Formula; Space group; Theory; Remark; Enthalpy of mixing ΔH_mix from the Fm-3m end members TaW2Al and NbW2Al [meV/atom]
Ta2NbW6Al3; Immm, no. 71; OFR2; doubtful: it includes the strain energy of another functional's geometry; -0.977